Simulation summary

At the DFT-PBEsol level, TiSiO4 [Cmmm] shows a lattice constant a of 6.239 Å, a lattice constant b of 6.294 Å, a lattice constant c of 2.785 Å, a density of 4.249 g/cm³ and a mean distance to the nearest neighbour of 1.826 Å.
At the DFT-PBEsol level, WTi2 [I4/mmm] (+1.5% biaxial strain parallel to (001)) shows a lattice constant a of 3.239 Å, a lattice constant c of 9.255 Å, a density of 9.561 g/cm³, a mean distance to the nearest neighbour of 2.702 Å, a shortest distance from W to its first shell of neighbours of 2.702 Å and a longest distance from W to its first shell of neighbours of 2.702 Å.
At the DFT-r2SCAN level, NiCu7In4 [P-3m1] shows a lattice constant a of 4.316 Å, a lattice constant c of 10.85 Å, a density of 9.131 g/cm³, a mean distance to the nearest neighbour of 2.627 Å, a shortest distance from Cu to its first shell of neighbours of 2.599 Å and a longest distance from Cu to its first shell of neighbours of 3.085 Å.
According to DFT-r2SCAN, cubic perovskite yttrium orthoaluminate (pressurized to 7.5 GPa) has a lattice constant a of 3.643 Å, a density of 5.630 g/cm³, a mean distance to the nearest neighbour of 1.972 Å, a shortest distance from Y to its first shell of neighbours of 2.576 Å, a longest distance from Y to its first shell of neighbours of 2.576 Å and a change in volume of -3.087 %. In the lab, YAlO3 (Pnma) at ambient pressure shows a density of 5.37 g/cm³ (298 K, Ce-activated).